Simulation summary

Crystal & System & Functional & Remark & Result \\
\hline
CH3N(CH3)CH(O)CHN(CH3)CH3 adsorbed on Co(0001) & - & r²SCAN+rVV10//rev-vdW-DF2 & the same calculation in rev-vdW-DF2 missed its lab check & formation energy (against CH4(g), NH3(g), H2O(g) and H2(g)) 5.88 eV \\
single H2O inserted as an intact molecule or an OH pair into an a-InGaZnO$_{4}$ model cooled at 3 K/ps & at a site beside a void where it rests at charge 0 as two hydroxyls, with O bonded to Zn at 1.94 Å, Zn at 2.10 Å, In at 2.24 Å, and O bonded to Zn at 2.13 Å, In at 2.23 Å, In at 2.26 Å, Fermi level at the conduction band minimum, against water vapour & HISS & a learned potential made the glass; not checked against measurements, and a related check on crystals missed; without dispersion; one site in one model & formation energy (charge 0) -0.99 eV \\
Mo(PhEt) adsorbed on Mo(110) precovered with 8.0 O per nm² & 1.12 nm² cell, PhEt: ethylbenzene & optB88-vdW//rev-vdW-DF2 & the same calculation in rev-vdW-DF2 missed its lab check on clean surfaces & formation energy (against Mo(s), CH4(g) and H2(g)) 6.78 eV \\
CCCCO adsorbed on the Ru (10$\bar{1}$1) facet & - & rev-vdW-DF2 & this method missed its lab check & formation energy (against CH4(g), H2O(g) and H2(g)) 5.16 eV \\
Ti(N(CH3)2)2Cp adsorbed on Al-terminated γ-TiAl(110) & - & r²SCAN+rVV10//rev-vdW-DF2 & the same calculation in rev-vdW-DF2 missed its lab check; the slab's lower magnetic state isn't used & formation energy (against Ti(s), CH4(g), NH3(g) and H2(g)) 6.71 eV \\
atomic H adsorbed on Ir(111) precovered with 5.8 NH per nm² & 1.03 nm² cell & r²SCAN+rVV10//rev-vdW-DF2 & the same calculation in rev-vdW-DF2 missed its lab check on clean surfaces & formation energy (against H2(g)) -0.63 eV; change in adsorption energy from the clean surface (positive if weaker) -0.01 eV \\
SiBrI on Si-terminated C54-TiSi$_{2}$(111) & - & optB88-vdW//rev-vdW-DF2 & the same calculation in rev-vdW-DF2 missed its lab check; some starts fell apart, so it may be short-lived & formation energy (against HBr(g), SiH4(g), HI(g) and H2(g)) -2.27 eV \\
Me-amd adsorbed on Ni(111) & Me-amd: N,N'-dimethylacetamidinate & rev-vdW-DF2 & this method missed its lab check & formation energy (against CH4(g), NH3(g) and H2(g)) 3.18 eV \\
MoHCp adsorbed on Si-terminated hexagonal MoSi2(10-11) & - & RPBE//rev-vdW-DF2 & the same calculation in rev-vdW-DF2 missed its lab check & formation energy (against Mo(s), CH4(g) and H2(g)) 5.15 eV \\
CH3CH2O adsorbed on Cu(111) & - & rev-vdW-DF2 & this method missed its lab check & formation energy (against CH4(g), H2O(g) and H2(g)) 1.29 eV \\
RhCl(CO) adsorbed on Rh(111) & - & rev-vdW-DF2 & this method missed its lab check & formation energy (against Rh(s), CH4(g), H2O(g), HCl(g) and H2(g)) 0.42 eV \\
star-C4 adsorbed on Si-terminated MnP-type RhSi(011) (axes b < a < c) & star-C4: three bare carbon atoms around a fourth & r²SCAN+rVV10//rev-vdW-DF2 & the same calculation in rev-vdW-DF2 missed its lab check & formation energy (against CH4(g) and H2(g)) 10.68 eV \\
CHOH adsorbed on Al-terminated Al3Ti(110) & - & rev-vdW-DF2 & this method missed its lab check & formation energy (against CH4(g), H2O(g) and H2(g)) 1.83 eV \\
CH$_{2}$CHCHC adsorbed on the Si-terminated CoSi$_{2}$(111) surface & - & optB88-vdW//rev-vdW-DF2 & the same calculation in rev-vdW-DF2 missed its lab check & formation energy (against CH4(g) and H2(g)) 4.79 eV \\
CHNH adsorbed on the Al-terminated Al$_{3}$Ta(110) surface & - & optB88-vdW//rev-vdW-DF2 & the same calculation in rev-vdW-DF2 missed its lab check & formation energy (against CH4(g), NH3(g) and H2(g)) 1.32 eV \\
CH$_{2}$NH$_{2}$(ads) on NiSi(111) with Ni/Si termination & - & rev-vdW-DF2 & this method missed its lab check & formation energy (against CH4(g), NH3(g) and H2(g)) -0.06 eV \\
O_i defect in amorphous In-Ga-Zn oxide, cation ratio In:Ga:Zn = 5:1:3 & at a site where it rests at charge 0 as a peroxide ion, with O bonded to In at 2.15 Å, In at 2.15 Å, Ga at 2.33 Å, and O bonded to Ga at 1.91 Å, In at 2.51 Å, Fermi level at the conduction band minimum, against ½O2 & DFT-HSE06 & a learned potential made the glass; not checked against measurements, and a related check on crystals missed; a single hole may be bound too weakly; one site in one model & formation energy (charge -1) 0.42 eV \\
Mo(CO)5 adsorbed on Si-terminated Mo3Si(110) & - & RPBE//rev-vdW-DF2 & the same calculation in rev-vdW-DF2 missed its lab check; a bond is so stretched that an adsorbate may be little more than its pieces & formation energy (against Mo(s), CH4(g), H2O(g) and H2(g)) 9.62 eV \\
one extra H2O molecule (intact or dissociated into two OH groups) in amorphous In-Ga-Zn-O (In:Ga:Zn = 4:1:1) & at a site beside a void where it rests at charge 0 as two hydroxyls, with O bonded to Ga at 2.04 Å, In at 2.34 Å, In at 2.38 Å, and O bonded to In at 2.21 Å, In at 2.24 Å, In at 2.28 Å, Fermi level at the conduction band minimum, against water vapour & DFT-HSE06 & a learned potential made the glass; not checked against measurements, and a related check on crystals missed; without dispersion; one site in one model & formation energy (charge 0) -0.99 eV \\
Al(CH3)2 adsorbed on Al-terminated RuAl(100) & - & RPBE//rev-vdW-DF2 & the same calculation in rev-vdW-DF2 missed its lab check & formation energy (against Al(s), CH4(g) and H2(g)) 1.46 eV \\
Ni(CH2CHCH2)(CH2CHCH) adsorbed on Al/Ni-terminated NiAl(110) & - & rev-vdW-DF2 & this method missed its lab check & formation energy (against Ni(s), CH4(g) and H2(g)) 6.18 eV \\
Pt(111) slab with adsorbed atomic H & - & rev-vdW-DF2 & this method missed its lab check & formation energy (against H2(g)) -0.46 eV \\
molecular O$_{2}$ at an interstitial site in a-In$_{2}$O$_{3}$ & referenced to O$_{2}$ gas with the Fermi level at the bottom of the conduction band, in the configuration beside a void that for defect charge 0 is triplet O$_{2}$, one oxygen atom bonded to no metal and the other to indium at 2.54 Å & HSE06 (relaxed in HSE06) & a learned potential made the glass; not checked against measurements, and a related check on crystals missed; without dispersion; one site in one model & formation energy (charge 0) 1.15 eV; formation energy (charge -1) 0.74 eV; formation energy (charge -2) 0.83 eV \\
F on O's site in amorphous In-Ga-Zn oxide (In:Ga:Zn = 10:1:1) & at an O site originally bonded to In at 2.01 Å, In at 2.12 Å, In at 2.14 Å, Fermi level at the conduction band minimum, against ½F2 and ½O2 & HSE06 (relaxed in HSE06) & a learned potential made the glass; not checked against measurements; one site in one model & formation energy (charge +1) -1.39 eV; formation energy (charge -1) 0.21 eV \\
missing O atom near the interface of amorphous Al$_{2}$O$_{3}$ with amorphous InGa$_{3}$Zn$_{2}$O$_{8}$ & layer: amorphous Al$_{2}$O$_{3}$, distance from interface 1: 4.2 Å, bonded atoms: 4 Al, Fermi level: VBM of a-InGa$_{3}$Zn$_{2}$O$_{8}$, reference: O$_{2}$ molecules & DFT-HSE06 & one site in one model; not checked against measurements & formation energy (charge +1) 3.36 eV; formation energy (charge 0) 6.63 eV \\
CH$_{2}$C/θ-CuAl$_{2}$(001) (Al-terminated) & - & optB88-vdW//rev-vdW-DF2 & the same calculation in rev-vdW-DF2 missed its lab check & formation energy (against CH4(g) and H2(g)) 2.21 eV \\
interstitial H in amorphous In-Ga-Zn oxide (In:Ga:Zn = 2:2:1) & mean over 4 sites with 1 Ga around the site, Fermi level at the conduction band minimum, against ½H2 & DFT-HSE06 & a learned potential made the glass; not checked against measurements & formation energy (charge -1, counting only the hydride at -1) 0.76 eV \\
N_O defect in a-In-Ga-O (In/Ga = 3/1) & n-type limit (E$_{F}$ at the CBM), chemical potentials set by ½N$_{2}$ and ½O$_{2}$, original first shell of the O site: Ga at 1.97 Å, In at 2.12, 2.19 and 2.32 Å & DFT-r2SCAN & a learned potential made the glass; not checked against measurements, and a related check on crystals missed; a single hole may be bound too weakly; one site in one model & formation energy (charge 0) 4.87 eV \\
CH$_{3}$N adsorbed on the Si-terminated NiSi$_{2}$(111) surface & - & rev-vdW-DF2 & this method missed its lab check & formation energy (against CH4(g), NH3(g) and H2(g)) 1.30 eV \\
Ir(acac)2 adsorbed on Al/Ir-terminated IrAl(110) & acac: acetylacetonate & rev-vdW-DF2 & this method missed its lab check & formation energy (against Ir(s), CH4(g), H2O(g) and H2(g)) 9.70 eV \\